First-principles data

Ta5Al (Cmmm) / r²SCAN / average volume per atom: 17.6 Å^3/atom
tetragonal MgHgS2 (#115) / PET-OMat-S (machine-learned potential) (remark: without LO-TO splitting) / highest optical phonon frequency at Γ: 332 cm^-1
BaAl2Te4 (I422) / DD-RSH-CAM / computed band gap: 2.52 eV
Ca4Ru (Pm-3m) / vdW-DF3-opt2 / enthalpy of formation: 0.15 eV atom⁻¹
PtCd5 (P-6m2) / PET-OMat-S (machine-learned potential) (remark: without LO-TO splitting) / highest optical phonon frequency at Γ: 163 cm^-1
rhombohedral zirconium disulfide (#166), on the lattice of ZrSe2 / r2SCAN+rVV10 / lowest optical phonon frequency at Γ (imaginary shown as negative): 144.8 cm^-1
cubic Hf3P4 (#220) / PET-OMat-S (machine-learned potential) (remark: without LO-TO splitting) / highest optical phonon frequency at Γ: 320 cm^-1
tetragonal CsAgHgSe2 (#119) / rMS-RPBEl / average volume per atom: 31.1 Å^3/atom
orthorhombic LaAu2Cd2 (#69) / r²SCAN / unit-cell parameter a: 5.972 Å / lattice constant b: 5.979 Å / lattice constant c: 13.14 Å / mass density: 10.72 g/cm3 / mean nearest-neighbor separation: 2.893 Å / mean Cd–neighbor distance (8 nearest neighbors): 2.920 Å
tetragonal Ba2Al (#139) / PET-MAD-S 1.6 (machine-learned potential) / polycrystalline shear modulus in the Voigt-Reuss-Hill approximation: 8.22 GPa / Hill-averaged Young's modulus: 19.74 GPa / elastic tensor component C11: 36.27 GPa / elastic tensor component C12: 6.20 GPa / elastic tensor component C13: 8.02 GPa / elastic tensor component C33: 8.08 GPa
tetragonal Sr4SbBiO (#107) / SevenNet-0 (machine-learned potential) (remark: without LO-TO splitting) / highest optical phonon frequency at Γ: 264 cm^-1
Rb4KH5 (R-3m) / r2SCAN-L / average volume per atom: 25.4 Å^3/atom
tetragonal ZrNi6Al (#123), at 8 GPa / r²SCAN / volume strain εV: -3.707 %
fluorite-type Al2Cu / HSE06 / computed band gap: 0.00 eV [experimental value: Al2Cu (Al2Cu type, I4/mcm): band gap = 0 eV (a metal, no gap)]
orthorhombic HfTi3Zr4N2 (#69) / r²SCAN / enthalpy of formation: -0.77 eV atom⁻¹
orthorhombic Pb5Ge2Si3 (#44) / PBEsol / DOS near EF (about ±0.2 eV): 0.376 states/eV per atom